Simulation summary

We ran r2SCAN+U on Sr2Mn2O5 (Pbam) and found that its pressure coefficient dω/dp of the highest optical phonon is 5.8 cm-1/GPa, its γi of the highest-frequency mode is 1.06, its lowest mode Grüneisen parameter γi, excluding modes below 50 cm-1 is 0.58 and its K is 119 GPa.
When holes in beta-silver bismuth selenide is calculated with r2SCAN with spin–orbit coupling (remark: The undoped crystal's own electrons and holes change the coefficient by 10 μV/K or more up to 10¹⁸ per cm³ at 300 K, up to 10¹⁹ at 600 K and up to 10²⁰ at 900 K, and the second set's often at heavier doping and lower temperature too. Those values hang on the gap, and on giving electrons and holes the same relaxation time. r2SCAN usually makes a gap too narrow. HSE06 gives these bands a gap of 0.38 eV), the thermoelectric power (TEP) at 300 K with doping of 1e+18 per cubic centimetre is 522 μV/K, the thermoelectric power (TEP) at 300 K with doping of 1e+19 per cubic centimetre is 372 μV/K, the thermoelectric power (TEP) at 300 K with doping of 1e+20 per cubic centimetre is 196 μV/K and the thermoelectric power (TEP) at 300 K with doping of 1e+21 per cubic centimetre is 70 μV/K.
When the Ta 4f XPS peak of lithium tantalum nitride (Li2Ta3N5) (C2/m, No. 12) (reference: tantalum, in space group 229) is calculated with r²SCAN, the Fermi-referenced EB is 24.00 eV, the core-electron binding energy shift (ΔCEBE) is 2.40 eV, the initial-state term of the binding energy shift ΔEB is 2.23 eV and the final-state relaxation component of ΔBE is 0.17 eV.
We ran r2SCAN and r2SCAN+rVV10 on ScSbSe3 (P21/m) and found that its highest polar LO phonon frequency is 285 cm-1.
When CaBi2RuO8 (P2/m) (at 300 K) is calculated with r²SCAN, the 3rd-order/2nd-order force ratio in percent for thermal displacements with classical statistics is 16, the four-phonon percentage of the total scattering rate of heat-carrying phonons is 15 and the wave-like tunneling share of κL in percent is 9.
We ran r2SCAN with spin–orbit coupling on holes in Ba2 Ca2 P2 Se1 (I4/mmm, No. 139) (remark: The undoped crystal's own electrons and holes change the coefficient by 10 μV/K or more up to 10¹⁸ per cm³ at 600 K and up to 10¹⁹ at 900 K, and the second set's often at heavier doping and lower temperature too. Those values, of which some even have their sign reversed, hang on the gap, and on giving electrons and holes the same relaxation time. r2SCAN usually makes a gap too narrow. HSE06 gives these bands a gap of 1.00 eV) and found that its thermoelectric power (TEP) at 300 K with doping of 1e+18 per cubic centimetre is 545 μV/K, its thermoelectric power (TEP) at 300 K with doping of 1e+19 per cubic centimetre is 347 μV/K, its thermoelectric power (TEP) at 300 K with doping of 1e+20 per cubic centimetre is 152 μV/K and its thermoelectric power (TEP) at 300 K with doping of 1e+21 per cubic centimetre is 36 μV/K.
We ran r2SCAN+U on calcium iron gallium oxide (CaFeGaO4) (Cmcm, No. 63) (600 K) and found that its κph is 8.1 W/(m K), its isotopically pure lattice thermal conductivity is 8.2 W/(m K), its κ_lat (grain size 100 nm) is 6.7 W/(m K), its thermal diffusivity α (lattice only) is 2.7 mm²/s, its constant-volume volumetric heat capacity ρc_v is 2.97 MJ/(m³ K) and its anharmonic linewidth/frequency (heat-capacity-weighted, %) is 3.0.
When holes in Ge2 S2 Te1 (Cc, No. 9) is calculated with HSE06 with spin–orbit coupling, the maximum PF/τ at 300 K is 9.7 ×10¹⁰ W/(m K² s), the maximum PF/τ at 600 K is 24 ×10¹⁰ W/(m K² s) and the maximum PF/τ at 900 K is 34 ×10¹⁰ W/(m K² s).